Simulation summary

Task: estimate the GGA-PBE result for TbMnPt (space group Pmc21).
Answer: energy of formation -0.66 eV/atom